Simulation summary

* RbWN₂F [P4/mmm], C_N center, 25% C substitution: LDA density of states within about 0.4 eV of the Fermi level 0.312 states/eV per atom
* MoVS3Te [P3m1]: PBE+D3(BJ) density of states within about 0.4 eV of the Fermi level 0.416 states/eV per atom, spin polarisation near the Fermi level -26.04 %, largest spin moment on one atom 0.569 μB
* TaNb₄VN₆ [P6̄]: BLYP density of states within about 0.4 eV of the Fermi level 0.252 states/eV per atom, energy of mixing from Ta5VN6 and Nb5VN6 in the P-6 structure 1.779 meV/atom
* GeSi₂C₂Sn [Cm]: GGA-PBE density of states within about 0.4 eV of the Fermi level 0.177 states/eV per atom
* NbMoCN [P3m1], Sb_Mo center, 25% Sb substitution: WC density of states within about 0.4 eV of the Fermi level 0.438 states/eV per atom
* Si₅C₄Ge [Cm]: r²SCAN density of states within about 0.4 eV of the Fermi level 0.088 states/eV per atom
* Nb2AlN3 [C2/m], O substituting for N (next to 3 Al and 3 Nb), 1 in 18: GGA-PBE density of states within about 0.4 eV of the Fermi level 0.316 states/eV per atom
* ZrTiN2 [R-3m], Pb substituting for Zr, 14.3% Pb: PW91 density of states within about 0.4 eV of the Fermi level 0.352 states/eV per atom